ceric oxide (Fm-3m, cubic), cubic fluorite, shear plane (001), shear direction [110], all other σij = 0 by r²SCAN → distance between the Ce-O neighbours that the load stretches most (at 0% shear strain) 2.356 Å, distance between the Ce-O neighbours that the load stretches most (at 1.4% shear strain) 2.370 Å, distance between the Ce-O neighbours that the load stretches most (at 3.5% shear strain) 2.392 Å, distance between the Ce-O neighbours that the load stretches most (at 7% shear strain) 2.431 Å, distance between the Ce-O neighbours that the load stretches most (at 10.5% shear strain) 2.472 Å, distance between the Ce-O neighbours that the load stretches most (at 14% shear strain) 2.516 Å